Computed values

| Crystal | Symmetry | System | Functional | Remark | Result |
|---|---|---|---|---|---|
| rhodium metal | #225 | substitutional P solute on the Rh site at a coherent (111) twin boundary | RPBE on r²SCAN geometries | not checked against measurements | segregation energy at the lowest-energy site near the fault (negative = bound) -0.064 eV |
| Ag | Fm-3m | Bi on Ag's site at the coherent twin boundary on (111) | PBEsol on rescaled r²SCAN geometries (VASP) | not checked against measurements | segregation energy at the site closest to the fault plane (negative = bound) -0.043 eV |
| hafnium | #194 | F interstitial at the (0001) I2 stacking fault | PBEsol on r²SCAN geometries | not checked against measurements | segregation energy at the lowest-energy site in the fault (negative = bound) -0.205 eV |
| titanium | #194 | F interstitial at the (0001) I2 stacking fault | DFT-r2SCAN | not checked against measurements; the reference site may not be converged; this method probably overstates the magnetism | segregation energy at the lowest-energy site in the fault (negative = bound) -0.174 eV |
| zirconium mononitride | #225 | V_Zr at the coherent (111) twin boundary (twin plane on a cation layer) | DFT-r2SCAN | not checked against measurements; the reference site may not be converged | segregation energy at the site closest to the fault plane (negative = bound) 1.006 eV; segregation energy at the lowest-energy site near the fault (negative = bound) 0.249 eV |
| one Rh atom filling a single Si vacancy 3.0 Å beneath the Co/Si-terminated (100) facet of CoSi | - | - | rev-vdW-DF2 | this method missed its lab check on pure metals | segregation energy ΔE_seg referenced to a like site 4.4 Å beneath the surface (negative values favour this site) -0.07 eV |